compound, symmetry, case, lab value, method, formation enthalpy [eV/atom]
Ga1 S3 Tl3, P-1, treated as non-magnetic, -, optB86b-vdW, -0.53
NaF, P63/mmc, -, "NaF (NaCl structure, Fm-3m): formation enthalpy -136.3 kcal/mol (298 K)", DFT (r2SCAN), -2.93
B10 Be1 C4, C2, -, -, DFT (r2SCAN), 0.00
BaIr2Si2, I4/mmm, -, -, DFT-PBE, -0.80